Simulation summary

Formula, Space group, Case, Theory, Remark, Magnetic moment [μB/atom]
rhombohedral NiAgF2(11-20) surface, No. 166, slab thickness = 5.8 Å, hybrid DFT (HSE06), -, 0.50
Mn2FeCo, -, "(11-20) film, about 7 Å thick, with Cr for the outermost Mn", DFT-PBEsol, doubtful, 0.87
monoclinic MoAlCu4, No. 5, -, v2-sregTM, -, 0.11
Cr2Pt6B, -, "thin film exposing the (111) face, slab thickness of about 14 Å, indexed in the ordered cell, Cr atoms nearest the surface replaced with W", DFT-PBEsol, -, 0.62
orthorhombic Mo2Co5Rh, No. 38, -, DFT (r2SCAN), -, 0.41
ScTi4In5, P4/mmm, "(110) surface, 8.5 Å film", hybrid DFT (HSE06), doubtful, 0.53
tetragonal TiAg8, No. 139, -, hybrid DFT (HSE06), "doubtful: the run may have ended in a false, metastable or unconverged electronic or spin state", 0.23
monoclinic IrCo2(100) surface, No. 12, slab thickness = 8.9 Å, DFT (LDA), -, 1.23
rhombohedral CsKOs2F12, No. 166, -, mBEEF, -, 0.38
monoclinic NbCrTe5, No. 11, -, DFT-PBEsol, -, 0.41
CsKMnCl4Br2, I-4m2, -, TM, -, 0.33
monoclinic Co2Pt4Ni3(100) surface, No. 12, slab thickness = 12.2 Å, HISS, -, 1.04
tetragonal ErPdAsP, No. 129, -, DFT-PBEsol, -, 0.60
hexagonal RuCo3(11-20) surface, No. 187, slab thickness = 7.7 Å, DFT (LDA), -, 1.16
LaGdCd6, P-6m2, -, DFT (r2SCAN), -, 0.93
cubic TiCrIrZn, No. 216, -, DFT (LDA), -, 0.72